{"formula": "zinc blende ZnS", "case": "sulfur-on-zinc antisite, charge state +2", "xc": "r²SCAN", "remark": "such values missed their lab check, which had only other elements", "initial-state Zn 2p binding-energy shift from the perfect crystal (one atom 4.6 Å from the defect's centre, the higher in value of 2 sorts there) [eV]": 0.57, "initial-state S 2p binding-energy shift from the perfect crystal (one atom 4.6 Å from the defect's centre) [eV]": 0.62}